First-principles data

one titanium atom incorporated on the aluminum sublattice of IrAl at 4.4 Å below the Al/Ir-terminated (110) face by BEEF-vdW on rescaled rev-vdW-DF2 geometries (remark: the same calculation in rev-vdW-DF2 missed its lab check on pure metals) -> substitution energy (Ti taken from solid Ti, Al returned to solid Al) 0.05 eV
non-crystalline In–Ga–Zn oxide with [In]:[Ga]:[Zn] = 3:1:2, O atom (neighbours Zn at 1.97 Å (which has 4 O), Zn at 2.02 Å (4 O), In at 2.08 Å (5 O), Zn at 2.10 Å (5 O); 2.47 Å from the defect) at an O vacancy (charge +2; the missing O was bonded to 2 In and 2 Zn; nearest metals Zn at 2.1 Å, In at 2.4 Å, In at 2.5 Å, Zn at 2.5 Å and In at 3.2 Å) by LAK on r2SCAN geometries (remark: such values missed their lab check; a learned potential made the glass; the sign means little, as η is near 1) -> quadrupole coupling C_Q of ¹⁷O -2.45 MHz, field-gradient asymmetry η 0.98
amorphous HfO2 film surface with an areal OH density of 6.7/nm², reaction O-H* + Ru(EtCp)2 → O-Ru(EtCp)* + EtCpH (Ru(EtCp)2 = bis(ethylcyclopentadienyl)ruthenium) at a full inhibitor layer of ethanol (bound by EtOH + OH* → C2H5O* + H2O; 5.9 per nm²), A = 1.19 nm², P = 10 Pa by transition-state theory on optB88-vdW//r2SCAN+rVV10 (remark: not checked against measurements; from a constrained structure, not a true saddle; one patch of a glass that a learned potential made; with estimated vibrations) -> log10 of the rate constant of the reaction from the adsorbed state in s⁻¹ (250 °C) -51.6
an O vacancy with added 2 F near the interface of HfO2 on Si(001), 0.3 Å into the amorphous HfO2 from interface 1, the upper (001) face of Si against HfO2 by HSE (remark: one site in one model; the defect moves or rebonds away from this site; a nearby site is lower; not checked against measurements) -> binding energy (positive if bound) relative to 2 separate atoms of interstitial F 6.0 Å into the amorphous HfO2 (Fermi level at the VBM of Si) 2.72 eV, binding energy (positive if bound) relative to 2 separate atoms of interstitial F 6.0 Å into the amorphous HfO2 (Fermi level at mid-gap of Si) 1.59 eV, binding energy (positive if bound) relative to 2 separate atoms of interstitial F 6.0 Å into the amorphous HfO2 (Fermi level at the CBM of Si) 0.47 eV
Heusler Ni2NbAl, r2SCAN-optimized geometry by LAK + Boltzmann transport with a constant mean free path (remark: not checked against measurements; the lattice has imaginary phonons at 295 K in one or more functionals) -> transverse orbital magnetoresistance Δρ/ρ (averaged over three axes, with field times mean free path at 100 T nm) 0.61 %, transverse orbital magnetoresistance Δρ/ρ (averaged over three axes, with field times mean free path at 1000 T nm) 35 %, longitudinal orbital magnetoresistance Δρ/ρ (averaged over three axes, with field times mean free path at 100 T nm) 0.26 %, longitudinal orbital magnetoresistance Δρ/ρ (averaged over three axes, with field times mean free path at 1000 T nm) 4.9 %
Fe⁻ formation via the gas-phase ion-pair process Fe(C6H6) + e → Fe⁻ + C6H6⁺ + e by r2SCAN-D4//ωB97X-D3(BJ) (remark: not checked against measurements) -> thermochemical threshold energy at 0 K 9.76 eV
disordered RuO2 layer on Ru(0001), with 3.8 OH per nm² (a model of ruthenium's native oxide), reaction MoOCl4 → MoOCl3* + Cl*, 1.57 nm² cell, gas at 10 Pa by transition-state theory on rev-vdW-DF2//r2SCAN+rVV10 (remark: this method missed its lab check on sticking probabilities; a lower path may exist; a structure isn't fully relaxed; includes a rearrangement of the surface; its electronic state is in doubt; one patch of a glass that a learned potential made; the product can fall back, so it assumes a further step that takes 1 s; with estimated vibrations) -> log10 of the net rate per site in s⁻¹, ignoring competing reactions (150 °C) -4.1, log10 of the net rate per site in s⁻¹, ignoring competing reactions (250 °C) -3.4, log10 of the net rate per site in s⁻¹, ignoring competing reactions (350 °C) -2.9, log10 of the net rate per site in s⁻¹, ignoring competing reactions (450 °C) -3.4
amorphous InGaZnO4 (a-InGaZnO4), O atom (bonded to 1 In, 1 Ga and 2 Zn; 2.89 Å from the defect) at interstitial H (charge +1; as a hydroxyl; nearest metals In at 2.5 Å, Ga at 2.6 Å, Ga at 2.7 Å, Zn at 2.7 Å and In at 3.0 Å) by r²SCAN (remark: not checked against measurements; a learned potential made the glass; without the cell's charged background, about 0.2 eV higher per unit of positive charge; with the core hole its sign may differ) -> initial-state O 1s binding-energy shift (relative to its element's mean in the defect-free film) -0.10 eV, initial-state O 1s binding-energy shift (relative to the same atom without the defect) 0.07 eV
gas-phase ion-pair formation e⁻ + Sn(tBu)(NMe2) → Sn(NMe2)⁻ + tBu⁺ + e⁻ by r2SCAN-D4//ωB97X-D3(BJ) (remark: not checked against measurements) -> thermochemical threshold energy at 0 K 7.65 eV
solid Hf(C7H13N2)2(NMe2)2 (C7H13N2 has SMILES CN=C(C)C=C(C)[N-]C), molecular solid in P21/c, primitive cell of 4 formula units, assumed to pack like the corresponding zirconium compound by PBE0-D4//rev-vdW-DF2 (remark: the same calculation in rev-vdW-DF2 missed its lab check on differences between like compounds) -> static sublimation energy (no vibrations) 110.4 kJ/mol, sublimation enthalpy at 298 K (estimated as the static energy minus 2RT) 105.4 kJ/mol, D4 dispersion part of the static sublimation energy 132.5 kJ/mol
Cl atom elimination from GeHFCl upon gas-phase electron capture to leave the GeHF⁻ anion by PBE0-D3(BJ)//ωB97X-D3(BJ) (remark: not checked against measurements) -> thermochemical threshold energy at 0 K 1.66 eV
one Ar atom on unsupported pristine monolayer MoS2 in the 1H phase by HSE06-D3(BJ) on r2SCAN+rVV10 geometries (remark: r2SCAN+rVV10 missed its lab check on the few such cases measured) -> adsorption energy (in its physisorption well, negative if bound) -0.131 eV
the gas-phase dissociation i-C3F7CN → i-C3F7 + CN, parent molecule: heptafluoroisobutyronitrile by B2GP-PLYP-D3(BJ)//ωB97X-D3(BJ) (remark: not checked against measurements) -> bond dissociation energy at 0 K 4.79 eV
transformation of HF plus SiF2(OH)(OSiF3) into SiF4 plus SiF2(OH)2 under aqueous conditions, non-ionized species at 1 mol·L⁻¹ in pure water, solvent not modeled explicitly by LC-ωPBE-D3(BJ)/SMD//B3LYP-D4 (remark: checked against only a few measurements; the continuum hydrates HF too weakly) -> Gibbs energy of reaction at 25 °C -19.1 kJ/mol
diamond cubic silicon, rhodium at a substitutional site, spin-polarized, total moment 0 μB at charge state +1 and 1 μB at charge state 0 by HSE -> transition level above valence band (+1/0) 0.57 eV, transition level below conduction band (+1/0) 0.57 eV [observed: Si (Fd-3m): defect level below the conduction band 0.54 eV (for Rh, donor, substitutional, hydrogenated sample)]
CH3N(CH2)NH2 adsorbed on Ru(0001) by r2SCAN+rVV10//rev-vdW-DF2 (remark: the same calculation in rev-vdW-DF2 missed its lab check) -> formation energy (against CH4(g), NH3(g) and H2(g)) 1.84 eV
gas-phase dissociative ionization e⁻ + IrCp(CO) → Ir(CO)⁺ + Cp + 2 e⁻ by ωB97M-V//ωB97X-D3(BJ) (remark: not checked against measurements; a ground state's spin is unsure) -> thermochemical threshold energy at 0 K 11.58 eV
the gas-phase reaction Ru(allyl)2(cod) + H2 → Ru(allyl)H(cod) + propene, cod: 1,5-cyclooctadiene by ωB97M(2)//PBE0-D3(BJ) (remark: not checked against measurements; oxidative addition wasn't searched) -> activation enthalpy at 298 K (one step, from separated reactants) 128.4 kJ/mol
CH3NC on Al/Rh-terminated RhAl(110) by optB88-vdW//rev-vdW-DF2 (remark: the same calculation in rev-vdW-DF2 missed its lab check) -> formation energy (against CH4(g), NH3(g) and H2(g)) 2.40 eV
the aqueous equilibrium [MoO2(OH)2(H2O)] + C6H8O7 ⇌ [MoO2(C6H7O7)(OH)] + 2 H2O, ligand, in any protonation state: citrate by LC-ωPBE-D3(BJ)/SMD//B3LYP-D4 with no outer waters (remark: not checked against measurements, and ωB97M-V/SMD's mean absolute error on binding constants is 8.1 log units) -> log10 of the equilibrium constant at 25 °C 5.5
a-In-Zn-O (cation ratio In:Zn = 1:3), O atom (neighbours Zn at 1.91 Å (which has 3 O), Zn at 2.06 Å (5 O), Zn at 2.13 Å (5 O), In at 2.16 Å (5 O)), quenched, defect-free, sample ID 4, 1 eV broadening applied, energy calibrant: measured ZnO peak by LAK with a full core hole on r2SCAN geometries (remark: such values missed their lab check; a learned potential made the glass) -> onset of the O K-edge absorption (where the cross-section reaches 0.25 Mb) 531.78 eV, centroid of the O K-edge absorption (over 528 to 548 eV) 538.23 eV, peak energy of the O K-edge absorption (1st of 4 peaks) 533.0 eV, peak energy of the O K-edge absorption (2nd of 4 peaks) 535.4 eV, peak energy of the O K-edge absorption (3rd of 4 peaks) 537.6 eV, peak energy of the O K-edge absorption (4th of 4 peaks) 543.6 eV
fcc Ir(310) slab with a clean, flat surface, primitive 2D unit cell of the surface by LAK + Boltzmann transport (remark: the same calculation in r2SCAN missed its lab check) -> diffuseness 1 - p of electron scattering (share of drift momentum lost, 0 if specular) 0.808, added resistivity times thickness per surface of a thick film (averaged over current directions) 6.12 μΩ cm nm, added resistivity times thickness per surface of a thick film (current along [001]) 6.06 μΩ cm nm, added resistivity times thickness per surface of a thick film (current along [1-30]) 6.17 μΩ cm nm, diffuseness 1 - p of electron scattering (share of drift momentum lost, 0 if specular) (before relaxation) 0.779, added resistivity times thickness per surface of a thick film (if it were fully diffuse) 7.57 μΩ cm nm
a-Si3N4 with 4.3 NH2/nm² and 4.3 NH/nm², reaction N-H* + Hf(NO3)4 → N-Hf(NO3)3* + HNO3, A = 1.16 nm², P = 10 Pa by transition-state theory on r2SCAN+rVV10 (remark: not checked against measurements; its edge-sharing tetrahedra may be unusually reactive; one patch of a glass that a learned potential made; the slab has a lower form) -> Arrhenius activation energy of desorption of the gaseous product (250 °C) 0.46 eV, log10 of the prefactor of desorption of the gaseous product in s⁻¹ (250 °C) 16.9, log10 of the rate constant of desorption of the gaseous product in s⁻¹ (250 °C) 12.5
an extra Cu atom in amorphous Zr41Si11N48, relaxed from the largest voids, mean over sites by r²SCAN (remark: this method missed its lab check; a learned potential made the glass; other atoms move most in some hops; single hops understate the barrier to diffusion) -> barrier of the easiest single hop 0.62 eV, solution energy at the easiest hop's saddle (against bulk Cu) 1.27 eV